DFT results

When the (001) surface of rutile GeO2 in P42/mnm (8.7 Å film) is calculated with HSE06@PBE, the electron affinity is 6.4 eV.

When a nanosheet of BiSbSe₂Te in R3m (3L) is calculated with PBE+D3(BJ), the electron affinity is 4.7 eV.

When AlInCdO₄(112̄0) in R3m (8.4 Å thick) is calculated with PBE+D3, the electron affinity is 4.7 eV.

We ran DFT-PBEsol on neutral antimony on the bismuth site (site 2 of 3) in a sheet of Bi₃SbTe₆ (20-atom host supercell) and found that its electron affinity is 4.6 eV.

We ran DFT-HSE06 on a thin film exposing the (0001) face of Al₂O₃ (~9 Å thick, outermost Al replaced by Ga) and found that its electron affinity is 1.9 eV.

In the lab, SnO (P4/nmm) shows an electron affinity of 3.8 eV (printed film about 4 nm thick, UPS). We ran revPBE+D3(BJ) on a nanosheet of alpha-SnO (thickness 1 layer) and found that its electron affinity is 2.2 eV.

We ran DFT-HSE06 on Pb₃SSeTe(112̄0) in P3m1 (4.4 Å thick) and found that its electron affinity is 3.1 eV.

In experiments on HfO2 (phase not stated), the electron affinity is 2.5 eV. We ran DFT-PBE on the (001) surface of orthorhombic-I HfO2 in Pbca (15.1 Å film) and found that its electron affinity is 3.8 eV.

When ordered Hf₀.₅Ti₀.₅O₂(100) in C2/m (10.0 Å thick) is calculated with DFT-PBEsol, the electron affinity is 4.1 eV.

When Si₂GeN₄(010) in P2₁/m (4.4 Å thick) is calculated with DFT-PBEsol, the electron affinity is 5.2 eV.

We ran r²SCAN+rVV10 on Ti₂LaKO₆(100) in I4̄2m (10.9 Å thick) and found that its electron affinity is 3.7 eV.

Measurements on LiNbO3 (R3c) find an electron affinity of 1.5 eV. We ran r²SCAN+rVV10 on the (0001) surface of ilmenite-type LiNbO3 in R-3 (9.5 Å film) and found that its electron affinity is 2.5 eV.

We ran DFT (LDA) on M'-type TaYO₄(010) (10.8 Å thick) and found that its electron affinity is 3.7 eV.

When ordered Mg₀.₂₅Zn₀.₇₅O(112̄0) in P3m1 (4.9 Å thick) is calculated with r²SCAN+rVV10, the electron affinity is 3.7 eV.

When InScYN₃(010) in Imm2 (4.7 Å thick) is calculated with DFT-PBEsol, the electron affinity is 2.4 eV.

When a nanosheet of TiMgO₃ is calculated with DFT-r2SCAN, the electron affinity is 1.4 eV.

We ran PBE+D3(BJ) on a nanosheet of BiAsSeTe₂ in R3m (2L) (remark: doubtful) and found that its electron affinity is 4.4 eV.

We ran DFT-PBE on the (11-20) surface of CuPt-ordered Ga2AsSb in R3m (6.4 Å film) and found that its electron affinity is 4.6 eV.

When the (11-20) surface of CuPt-ordered In2PAs in R3m (4.2 Å film) is calculated with HSE06@PBE, the electron affinity is 3.3 eV.

We ran PW91 on VHfO₄(010) in Pc (14.8 Å thick) and found that its electron affinity is 4.5 eV.

When a thin film exposing the (112̄0) face of ordered Ba₀.₅Sr₀.₅O (t_film ≈ 8 Å, surface ∥ parent {110}_cubic) is calculated with DFT-r2SCAN, the electron affinity is 0.9 eV.

We ran HSE06@PBE on ordered AlP₀.₅As₀.₅(112̄0) in P3m1 (5.9 Å thick) and found that its electron affinity is 4.2 eV.

We ran DFT-PBE on ZnSiN₂(112̄0) in R3m (6.2 Å thick) and found that its electron affinity is 4.2 eV.

We ran r²SCAN+D3(BJ) on a nanosheet of InTe in R3m (thickness 1 layer) and found that its electron affinity is 3.8 eV.

We ran DFT-PBE on a thin film exposing the (112̄0) face of ordered Cd₀.₅Hg₀.₅Te (~9 Å slab cut parallel to {110} of the cubic parent structure, with Se occupying the outermost Te sites) and found that its electron affinity is 4.5 eV.

When a nanosheet of ordered In₀.₅Ga₀.₅Se₀.₅Te₀.₅ is calculated with HSE06@PBE (remark: doubtful), the electron affinity is 3.6 eV.

When SiO2 (amorphous) is measured, the electron affinity is 0.9 eV (298 K). When alpha-quartz SiO₂(0001) (7.3 Å thick) is calculated with DFT-PBEsol, the electron affinity is 4.9 eV.

Experiment gives GaSb (cubic, F-43m) an electron affinity of 4.06 eV (300 K). When 2H-GaSb(112̄0) (6.4 Å thick) is calculated with PBE+D3, the electron affinity is 4.4 eV.

We ran PBE+D3 on Ge-I(111) (d_slab = 13.0 Å, hydrogen termination) and found that its electron affinity is 4.1 eV.

We ran DFT-r2SCAN on a nanosheet of ordered In₀.₅Ga₀.₅Se (remark: doubtful) and found that its electron affinity is 4.5 eV.

When the (10-10) surface of SrMg2FeH8 in P-3m1 (11.7 Å film) is calculated with DFT-HSE06 (remark: doubtful), the electron affinity is 1.7 eV.

We ran DFT-r2SCAN on ordered In₀.₅Ga₀.₅P₀.₂₅As₀.₇₅(112̄0) in R3m (4.1 Å thick) and found that its electron affinity is 3.6 eV.